When a lanthanum atom occupying a zirconium lattice site in monoclinic ZrO2 (P2_1/c) (charge -1, atom: Zr with 7 O at 1.98 to 2.27 Å, 4.0 Å from the defect) is calculated with PBEsol ΔSCF on r2SCAN geometries (remark: such values missed their lab check, which had only other elements), the Zr 3d core-level binding energy shift from the defect-free crystal is -0.29 eV.